Calculated properties

Compound & Symmetry & Case & Method & Minimum Na–O interatomic distance in charge state 0 [Å] & Distance of the Na atom from the lattice site, charge 0 [Å] \\
\hline
inverse spinel O4SnZn2 & P4_122, No. 91 & Na substitutional on Zn (Na(Zn)), on the 4a site with 6 O neighbours at a mean 2.12 Å & DFT-r2SCAN & 2.20 & 0.03 \\